Crystal	Case	Method	Remark	Shortest N-Hf bond length between adsorbate and surface [Å]	Shortest H···F hydrogen-bond distance (adsorbate N-H donor) [Å]	Largest change in C–N bond distance upon adsorption [Å]	Largest change in C–H bond distance upon adsorption [Å]
EtNH2 adsorbed on fluorinated monoclinic HfO2(-111), with 18.3 F per nm²	coverage 0.76 per nm², intact	r2SCAN+rVV10	the surface is metastable, as it has a lower form; a bond of the surface opens	2.35	1.99	0.025	-0.010